DFT results

r²SCAN run on amorphous Ga-Zn mixed oxide with a molar Ga-to-Zn ratio of 1:1, O atom (bonded to 1 Ga and 2 Zn; 3.71 Å from the defect) at an O vacancy (charge +2; the missing O was bonded to 1 Ga and 2 Zn; nearest metals Zn at 2.5 Å, Zn at 2.5 Å, Ga at 2.8 Å, Ga at 3.1 Å and Ga at 3.4 Å) (remark: not checked against measurements; a learned potential made the glass; includes a lasting rearrangement of the glass; without the cell's charged background, about 0.2 eV higher per unit of positive charge; with the core hole its sign may differ) finished: initial-state O 1s binding-energy shift (relative to its element's mean in the defect-free film) = 0.05 eV, initial-state O 1s binding-energy shift (relative to the same atom without the defect) = 0.07 eV
rev-vdW-DF2 run on amorphous SiO2 with 4.1 OH per nm², band of the Si-O stretch of O bonded to Hf and Si (the lower in wavenumber of 2 such; one mode per cell) at the reacting site after the step (O)2Hf(NEtMe)2* + H2O → (O)2Hf(NEtMe)(OH)* + HNEtMe (earlier: Hf(NEtMe)4 binds at O-H and loses NEtMe as HNEtMe, then the grafted group loses NEtMe as HNEtMe to another O-H), 1.5 nm² cell (remark: such values missed their lab check in r2SCAN+rVV10; one small patch, and a learned potential made the glass; the product may have lower forms) finished: harmonic wavenumber = 959 cm-1
PBEsol on r²SCAN geometries run on Ni2Si in Pnma, Rh on Ni's site, the lowest of the inequivalent sites, rich limits set by the pure elements or spontaneous vacancies, ignoring other compounds (remark: not checked against measurements) finished: solution energy (Ni-rich, Rh from bulk Rh) = -0.26 eV, solution energy (Si-rich, Rh from bulk Rh) = -1.19 eV
r²SCAN run on amorphous Ga-Zn mixed oxide with a molar Ga-to-Zn ratio of 1:5, Ga atom (bonded to 4 O; 3.84 Å from the defect) at interstitial H (charge +1; as a hydroxyl; nearest metals Zn at 2.5 Å, Zn at 2.6 Å, Zn at 2.6 Å, Zn at 2.7 Å and Zn at 2.7 Å) (remark: not checked against measurements; a learned potential made the glass; includes a lasting rearrangement of the glass; without the cell's charged background, about 0.2 eV higher per unit of positive charge; with the core hole its sign may differ) finished: initial-state Ga 1s binding-energy shift (relative to its element's mean in the defect-free film) = -0.21 eV, initial-state Ga 1s binding-energy shift (relative to the same atom without the defect) = 0.02 eV
r²SCAN+rVV10 run on OH-terminated Si(111) (one OH per surface Si atom), band of the Si-O stretch of O bonded to Mo and Si (mixed with the Mo-O stretch of O bonded to Mo and Si; motion of the slab's own bonds; one mode per cell) at the reacting site after the step O-H* + MoO2Cl2 → O-MoO2Cl* + HCl, A_cell = 1.2 nm² (remark: not checked against measurements; an idealized termination; the product may have lower forms) finished: infrared intensity (per cell, field normal to the surface) = 1.5 km/mol
GGA-PBEsol run on fluorinated monoclinic ZrO2(-111), with 18.0 F per nm², band of the antisymmetric Zr-F stretch of F bonded to three Zr (mixed with the Zr-F stretch of F bonded to two Zr; one mode per cell), 1.3 nm² cell (remark: not checked against measurements; rough, from few k-points) finished: infrared intensity (per cell, summed over both in-plane directions) = 83 km/mol
r²SCAN+rVV10 run on H-covered AlN(0001) with a 2×2 N-adatom reconstruction, reaction CH3(g) + H* → CH4(g) (abstraction by a radical) at a surface N adatom, lateral cell area of 1.00 nm² (remark: not checked against measurements) finished: reaction energy (from the separated reactants to the separated products) = 0.41 eV, reaction energy (from the separated reactants to the adsorbed products, before desorption) = 0.33 eV, desorption energy of the gaseous product = 0.09 eV
HSE06 on r²SCAN+rVV10 geometries run on monolayer NbOCl2 in the NbOI2 structure, biaxially strained by -1%, initialized in a polar state and then relaxed (remark: not checked against measurements) finished: in-plane 2D polarization = 99 pC/m, effective charge of a metal atom over its polar displacement = 10.0 e
r²SCAN run on amorphous In-Ga-Zn-O (In:Ga:Zn = 5:1:6), In atom (bonded to 5 O and 1 H; to 5 O without the defect; 2.19 Å from the defect) at an O vacancy holding one H (charge -1; as H on metal; the missing O was bonded to 3 In and 1 Ga; nearest metals In at 2.2 Å, In at 2.6 Å, Ga at 2.7 Å, In at 2.8 Å and In at 3.3 Å) (remark: such values missed their lab check, which had only other elements; a learned potential made the glass; it may ionize in a larger cell; metals trap two of the electrons, and in HSE06 such forms are almost never as stable as charge +1) finished: quadrupole coupling C_Q of ¹¹⁵In = 214 MHz, field-gradient asymmetry η = 0.70
LAK on r²SCAN geometries run on amorphous In-Ga-Zn oxide (In:Ga:Zn = 2:1:3), Zn atom (bonded to 5 O at 1.95 to 2.43 Å), defect-free, quenched sample 7 (remark: such values missed their lab check; a learned potential made the glass) finished: quadrupole coupling C_Q of ⁶⁷Zn = -30.0 MHz
harmonic transition-state theory on rev-vdW-DF2 run on dissociation of HCHO* into HCO* and H* on N-terminated ε-TaN(10-11) (remark: this method missed its lab check on barriers) finished: log10 of the forward rate constant in s⁻¹ (200 °C) = 7.3, log10 of the forward rate constant in s⁻¹ (300 °C) = 8.3, log10 of the forward rate constant in s⁻¹ (400 °C) = 9.0, log10 of the backward rate constant in s⁻¹ (300 °C, per site at unit coverages) = 1.5, log10 of the reaction probability per collision from the gas (300 °C) = 0.0
r²SCAN run on Zn-substituted GaSb (F-43m, Ga-site dopant fraction 6.25%, dopant concentration 1.1×10²¹ cm⁻³), periodic doping, neutral charge state, lattice vectors held at pristine r2SCAN+rVV10 values, SOC off (remark: not checked against measurements) finished: shift of the valence band edge on doping (aligned at the host's cores) = 0.113 eV, spectral weight kept by the valence band edge = 98 %, share of the valence band edge on Zn = 2.0 %, shift of the conduction band edge on doping (aligned at the host's cores) = 0.129 eV, spectral weight kept by the conduction band edge = 96 %, share of the conduction band edge on Zn = 1.5 %
PBEsol on HSE06 geometries run on ordered Hf0.5Zr0.5O2 in No. 7, substitutional yttrium impurity at the zirconium site (Y_Zr), polar orthorhombic phase, Hf and Zr in alternate (001) planes, charge 0, spin 1/2, about C1 symmetry, nucleus: Hf with 7 O at 2.05 to 2.21 Å, 2.16 Å from the atom with the most spin (remark: a lower, rearranged state exists) finished: net spin on the atom (in its Voronoi cell) = -0.011 electrons
rev-vdW-DF2 run on bare RuAl(110), ordered monolayer of the thiol C11H22S (R-SH → RS* + ½ H2, R = undec-10-enyl), 5.32 molecules per nm², 2 per cell (remark: not checked against measurements; r2SCAN+rVV10's magnetism here may be an artefact) finished: reaction energy per molecule (from the uncoated surface and the gas, negative if favourable) = -2.80 eV, reaction energy per area (from the uncoated surface and the gas, negative if favourable) = -14.9 eV/nm², work function of the uncoated surface = 4.94 eV
RPBE//r²SCAN+rVV10 run on Si0.5Ge0.5(100)-(2×1), with one H on each dimer atom, etch step (*Si)2(*SiH)GeH → the surface without it + GeH2(g) (GeH2 leaving, with its neighbour's H), at the Ge that starts bonded to H at 1.54, Si at 2.40, Si at 2.41 and Si at 2.44 Å, whose 2.41 Å bond breaks, whose 2.40 Å bond breaks, whose 2.44 Å bond breaks, 1.22 nm² cell (remark: not checked against measurements; one random arrangement of the alloy) finished: reaction energy (to the separated products, at the best site found) = 5.05 eV
harmonic transition-state theory on r²SCAN+rVV10//rev-vdW-DF2 run on elementary step CH3OH* → CH3O* + H* on CO-covered Ir(211) with 9.1 preadsorbed CO per nm², lateral cell area: 1.09 nm² (remark: the same calculation in rev-vdW-DF2 missed its lab check on clean surfaces' barriers; any barrier to entering the layer is left out) finished: log10 of the reaction probability per collision from the gas (300 °C, if the layer doesn't block it) = -2.9
r²SCAN+rVV10 run on polar Pca2₁ phase of Hf0.5Zr0.5O2 with 9.38 cat.% Sc and 9.38 cat.% P, cell relaxed to zero stress, single Hf13Zr13Sc3P3O64 SQS, all units switched together through Pbcm, oxygen penetrating the cation planes (remark: not checked against measurements) finished: switching barrier = 144.7 meV per formula unit, energy of the reversed state relative to the start, with the dopants left in place = -0.9 meV per formula unit, spontaneous polarization (half the charge switched along c) = 82.6 μC/cm²
HISS run on non-defective Sn–Al bond near the interface of amorphous Al2O3 on the SnO(001) surface, 0.7 Å into the SnO from interface 1, at a site bonded to 1 Al + 4 O, Fermi level at the VBM of SnO (remark: one site in one model; not checked against measurements) finished: formation energy from the neutral site as built (charge 0) = 0.00 eV
r²SCAN run on an O vacancy with added H near the interface of amorphous HfO2 on amorphous Al2O3, 5.0 Å into the amorphous Al2O3 from interface 1 (remark: one site in one model; the defect moves or rebonds away from this site; an unsure charge correction; a lower structure may be missing; the passivant doesn't stay bonded at the defect; includes a wider rearrangement of the stack; its depth differs with its charge; not checked against measurements) finished: passivation reaction energy (negative if exothermic) exchanging atoms with H2 molecules (Fermi level at mid-gap of amorphous HfO2) = 0.03 eV
r²SCAN run on monoclinic (P21/c) ZrO2 with La on 6.25% of the cation sites and Nb on 6.25% of the cation sites, clamped to the polar phase's (001) plane at +2% biaxial strain, in its own lowest orientation, one quasi-random Zr28La2Nb2O64 cell (remark: not checked against measurements) finished: energy relative to the polar Pca21 film = -59.5 meV per formula unit
HSE06 on r²SCAN geometries run on amorphous In-Zn mixed oxide with a molar In-to-Zn ratio of 1:1, Zn atom (bonded to 4 O; 2.25 Å from the defect) at an O vacancy holding two H (charge +2; as one H on metal and a hydroxyl; the missing O was bonded to 2 In and 2 Zn; nearest metals Zn at 1.9 Å, In at 2.1 Å, Zn at 2.6 Å, In at 3.0 Å and In at 3.6 Å) (remark: such values missed their lab check; a learned potential made the glass) finished: quadrupole coupling C_Q of ⁶⁷Zn = 15.8 MHz
DD-PBE0 on r²SCAN+rVV10 geometries run on anatase-type TiO2–SiO2 superlattice with (100) stacking, alternating 2 and 1 cation planes, zero stress, space group P1 (remark: not checked against measurements) finished: calculated band gap = 3.92 eV
r²SCAN+rVV10 run on OH-terminated α-Al2O3(0001) with 15.3 bridging OH nm⁻², loss peak (mostly the umbrella of CH3 bonded to Si) in the infrared difference spectrum (after less before, reacting groups only, field normal to the surface, 20 cm-1 line width) of the step O-SiMe3* + TiCl4 → O-TiCl3* + SiMe3Cl (earlier: SiMe3(NMe2) binds at O-H and loses NMe2 as HNMe2), A_cell = 1.4 nm² (remark: such values missed their lab check in r2SCAN+rVV10; the product may have lower forms) finished: harmonic wavenumber = 1257 cm-1
PBEsol (partly with r²SCAN force constants) + T-matrix and Boltzmann transport run on zinc-blende gallium(III) arsenide in No. 216, platinum interstitial (Pt_i), neutral, defect concentration 1 × 10²⁰ cm⁻³ (remark: the same calculation in r2SCAN missed its lab check; rough, as an atom is too loosely held to be harmonic) finished: lattice thermal conductivity at 300 K (with only the defect's force-constant change, as if it had no mass) = 14.6 W/(m K)